A germanium-on-silicon substitution (next to 6 Fe, 1 Ir and 6 Si) in Fe3IrSi4 in #146 (1 out of 16) was studied in HSE06 hybrid DFT, where its density of states within about 0.4 eV of the Fermi level equals 0.205 states/eV per atom, its spin polarisation near the Fermi level equals 5.82 %, its net spin moment of the cell equals 19.75 μB and its largest spin moment on one atom equals 2.102 μB.

The (101) surface of CoGe2 in I4/mcm (5.6 Å film) was studied in BLYP, where its density of states within about 0.2 eV of the Fermi level equals 0.575 states/eV per atom.

Rb2BaCd2SeS3 in #8 was studied in TPSSh, where its calculated band gap equals 2.39 eV.

A manganese-on-chromium substitution in trichromium silicide in #223 (1 out of 24) was studied in HLE17, where its density of states within about 0.4 eV of the Fermi level equals 0.802 states/eV per atom.